Simulation summary

Al₂FeLa₃O₉ in Cmmm / AM05 / density of states within about 0.4 eV of the Fermi level 0.186 states/eV per atom / spin polarisation near the Fermi level -38.17 % / largest spin moment on one atom 3.403 μB
InCrTe₄ in P2/m / HSE / density of states within about 0.4 eV of the Fermi level 0.357 states/eV per atom / largest spin moment on one atom 3.164 μB
Cd₃S₂Te in P-3m1 / WC / density of states within about 0.4 eV of the Fermi level 0.195 states/eV per atom
Ni₅Co₆Nb in Cmmm / HISS (remark: doubtful: the cell isn't fully relaxed) / density of states within about 0.4 eV of the Fermi level 0.336 states/eV per atom / spin polarisation near the Fermi level 1.74 % / largest spin moment on one atom 1.974 μB
TiS₂ in Pa-3 / LDA (VWN) / density of states within about 0.4 eV of the Fermi level 0.703 states/eV per atom
InAlCu₁₀ in P-62m / GGA-PBEsol / density of states within about 0.4 eV of the Fermi level 0.282 states/eV per atom
MnFe₄AgSe₈ in F-43m / r²SCAN (remark: not the ground state) / density of states within about 0.4 eV of the Fermi level 0.732 states/eV per atom / spin polarisation near the Fermi level 3.90 % / largest spin moment on one atom 4.207 μB
Zr₅BSn₃ in P6₃/mcm, +1% uniaxial strain along [1-100], other dimensions held / r²SCAN / density of states within about 0.4 eV of the Fermi level 0.554 states/eV per atom / energy relative to the unstrained cell 1.383 meV/atom / uniaxial stress, positive in tension 2.256 GPa
Mo₆HfP₄ in P-6m2, at 6 GPa / r²SCAN / density of states within about 0.4 eV of the Fermi level 0.605 states/eV per atom
AuIn₃Sr₄N₄ in I4mm, -0.75% biaxial strain in the (001) plane / GGA-PBEsol / density of states within about 0.4 eV of the Fermi level 0.366 states/eV per atom / energy relative to the unstrained cell 1.014 meV/atom / mean in-plane stress, positive in tension -1.049 GPa
Pb₃CdZr₅ in P6₃/mcm, +1% biaxial strain in the (0001) plane / mTASK / density of states within about 0.4 eV of the Fermi level 0.658 states/eV per atom
Ni₂Co₂Hf₃Si₅ in Pmm2, at 12 GPa / GGA-PBEsol / density of states within about 0.4 eV of the Fermi level 0.578 states/eV per atom
Ni₄PdPt₂ in C2/m, spins ferromagnetic / DFT-LDA / density of states within about 0.4 eV of the Fermi level 1.586 states/eV per atom / spin polarisation near the Fermi level -42.35 % / largest spin moment on one atom 0.716 μB
Sn₂Ag₃Ni₆Pd in P-3m1 / r²SCAN / density of states within about 0.4 eV of the Fermi level 0.746 states/eV per atom
CdSn₂S₃ in Cmmm, Amm2 order / HSE / density of states within about 0.4 eV of the Fermi level 0.084 states/eV per atom
TlLaS₂ in P2/m, P2/m order with 67% unlike pairs / mTASK / density of states within about 0.4 eV of the Fermi level 0.159 states/eV per atom